Computed values

1. amorphous Ga2O3, Ga atom (bonded to 4 O at 1.80 to 1.86 Å), defect-free quenched configuration #8: r²SCAN with semicore states (remark: such values missed their lab check; a learned potential made the glass) ⁷¹Ga quadrupole coupling constant (C_Q) -21.6 MHz
2. baddeleyite-type hafnium oxide, Os_Hf defect, charge +1, spin 3/2, about C1 symmetry, nucleus: O with 1 Os at 2.05 Å and 3 Hf at 2.18 to 2.33 Å, 2.05 Å from the atom with the most spin: r²SCAN on HSE06 geometries (remark: in a test radical the isotropic part was over 25% off the all-electron value) a_iso(¹⁷O) -6.58 MHz, electron–nuclear dipolar coupling constant T for ¹⁷O (A∥ = A_iso + 2T) 2.69 MHz
3. cubic diamond (carbon), C_i-C_i complex, charge 0, C1 symmetry, local vibrational mode: the 3rd highest of 5 found about its light atoms, mostly of atoms other than the defect's C and C: r2SCAN (remark: the defect has a further local mode, which wasn't calculated) fraction of the mode's kinetic energy on one C atom 1.28 Å from the defect C atom 0.48, fraction of the mode's kinetic energy on a nearby C atom (larger contribution of 2 such atoms) 0.21, normalised kinetic energy distribution (KED) weight of the C atom contributing less to the mode out of 2 nearby 0.16, share of the mode's kinetic energy on the defect's C with the shorter distance to its nearest C 0.08, fraction of the mode's kinetic energy on one C atom 1.37 Å from the defect C atom 0.05
4. cubic yttrium oxide (Ia-3, no. 206), Zn_Y defect, charge +2, spin 3/2, on the Y site with 6 O at a mean 2.28 Å, about C3 symmetry, nucleus: Y with 6 O at 2.22 to 2.33 Å, 2.3 Å from the atom with the most spin, mean of 3 alike: DD-PBE0 on HSE06 geometries (remark: a lower, rearranged state exists; the ground state is unsure; the isotropic part lacks core polarization) A_iso(⁸⁹Y) 2.14 MHz, A_dip(⁸⁹Y) (A∥ = A_iso + 2A_dip) -0.21 MHz
5. (101)-oriented alpha-cristobalite SiO2 with a silanol number of 4.9 OH/nm2 (all single silanols), reaction Mg-O-H* + InMe3 → Mg-O-InMe2* + CH4 (next cycle's ligand exchange; following O-H* + MgCp2 → O-Mg(C5H5)* + CpH and then O-Mg(C5H5)* + H2O → O-Mg(OH)* + CpH; the grafted Mg is bonded to two O and one OH of the surface), in-plane supercell area of 1.63 nm²: r²SCAN+rVV10 (remark: this method missed its lab check on barriers; the reference surface relaxed to a lower form; the starting fragment isn't quite the equation's) barrier height ΔE‡ referenced to the adsorbed reactant state 0.30 eV, transition-state energy relative to the separated reactants -0.86 eV, E(TS) − E(adsorbed products) 1.52 eV
6. wurtzite MgO with 4 Zn for Mg in 16 formula units, one quasi-random cell, stress-free, space group P1: r²SCAN+rVV10 (remark: not checked against measurements; the wurtzite cell's phonons weren't tested) average bond length at the Mg sites 2.030 Å, ECN of Mg 4.9, average bond length at the Zn sites 2.052 Å, ECN of Zn 4.8
7. the gas-phase protolysis Ti(NH2)CpCl2 + NH3 → Ti(NH2)2CpCl + HCl: PBE0-D3(BJ)//ωB97X-D3(BJ) (remark: the same calculation in ωB97M-V missed its lab check on activation energies) H(TS) − ΣH(isolated starting reactants) at 298 K for step 2 of 2 on the singlet path 64.6 kJ mol⁻¹
8. isolated Hf adatom at the A-type step (square microfacet) of Pd(111): transition-state theory on RPBE with PBEsol's prefactor (remark: the same calculation in r2SCAN+rVV10 missed its lab check on barriers; the adatom is metastable, as it's lower once it enters or rearranges the surface; the slab's magnetism may be an artefact) hop frequency per pathway for crossing the descending step at 25 °C 2.1e-10 s⁻¹, hop frequency per pathway for crossing the descending step at 100 °C 5.5e-06 s⁻¹, hop frequency per pathway for crossing the descending step at 250 °C 0.59 s⁻¹, hop frequency per pathway for crossing the descending step at 400 °C 360 s⁻¹
9. two-step (AB) thermal ALD of Mo on single-crystal Mo(111), A = Mo(C6H6)2, B = O3, doses: 10 Pa for 2 s then 100 Pa for 10 s, with 5 s purges: a mean-field microkinetic model on rev-vdW-DF2 (worse than guessing on published processes) (remark: this model missed its lab check; the growth of metal is probably false, as such processes give oxides; the model has no sink for the precursor's carbon, so any that stays limits growth; saturation is unsure, as dense layers rebuild the surface; no growth of Mo, with solid MoO2 favoured; that may be false, as this functional puts deposition too far uphill; the lack of growth may be false, as a ligand can't leave in the model) net Mo GPC at 100 °C 0.00 atoms/nm², net Mo GPC at 200 °C 0.00 atoms/nm²
10. formation of Co(acac)2* + acac* from Co(acac)3* on Co(0001), acac: acetylacetonate: harmonic transition-state theory on rev-vdW-DF2 (remark: this method missed its lab check on barriers; close to its periodic image, so may depend on the cell's size; it probably has a faster way to split; no saddle, and the path may rise further) decadic logarithm of the forward rate coefficient in s⁻¹ at 200 °C 9.9, decadic logarithm of the forward rate coefficient in s⁻¹ at 300 °C 10.4, decadic logarithm of the forward rate coefficient in s⁻¹ at 400 °C 10.7, log10 of the reverse rate constant in s⁻¹ at 300 °C, per site at unit coverages 6.8, log10 of the reaction probability per incident gas molecule at 300 °C 0.0
11. wurtzite AlN (P63mc), Os on Al's site, charge -2, spin 3/2, about C3v symmetry, nucleus: Al with 4 N at 1.83 to 1.91 Å, 3.36 Å from the atom with the most spin, mean of 3 alike: DD-PBE0 on HSE06 geometries (remark: the isotropic part lacks core polarization) ²⁷Al Fermi contact coupling A_iso 5.25 MHz, axial part b of the aluminum-27 hyperfine interaction (A∥ = A_iso + 2b) 0.47 MHz
12. Ag(111) + 6.9 Br/nm² (adsorbed on the bare surface), reaction 1/2 Br2(g) → Br(surface), surface area of 0.86 nm² per cell: rev-vdW-DF2//r²SCAN+rVV10 (remark: r2SCAN+rVV10 missed its lab check; a rebuilt layer, which a real surface needn't reach) mean reaction energy between zero coverage and this coverage -1.38 eV, average ΔE of reaction over the coverage range from 4.6 per nm² to the present coverage -0.86 eV
13. O interstitial near the Al2O3/4H-SiC(0001) interface, 0.5 Å into the amorphous Al2O3 from interface 2, the C face, (000-1), of 4H-SiC against Al2O3, bonded to 3 Al at charge 0, bonded to 4 Al at charge -2, Fermi level at the VBM of 4H-SiC, against O2 molecules: r2SCAN (remark: one site in one model; includes a wider rearrangement of the stack; the defect moves or rebonds away from this site; not converged with the cell's size; not checked against measurements) defect formation energy in charge state 0 -2.25 eV
14. clean Al(111) single-crystal surface, ordered monolayer of the thiol C12H10S (R-SH → RS* + ½ H2, R = biphenyl-4-yl), packing density 4.15 molecules/nm², 2 per supercell: rev-vdW-DF2 (remark: this kind of calculation missed its lab check; such tilts were far too large) average tilt of the tails away from the perpendicular to the surface 33.5 °
15. dimolybdenum carbide (Pbcn, no. 60), Zn_C defect, element-rich limits at μ_i = μ_i(pure element) or where a vacancy formation energy reaches zero, other compounds neglected: optB86b-vdW on r²SCAN geometries (remark: not checked against measurements) solution energy of Zn under Mo-rich conditions, relative to bulk Zn 4.28 eV, solution energy of Zn under C-rich conditions, relative to bulk Zn 4.84 eV
16. gas-phase Ta(CH3O)5 + OH abstraction product complex before separation into Ta(CH3O)4(HCHO) and H2O, 2S+1 = 2: r²SCAN-D4//ωB97X-D3(BJ) (remark: not checked against measurements) relative enthalpy at 298 K (vs. separated reactants) -162.8 kJ mol⁻¹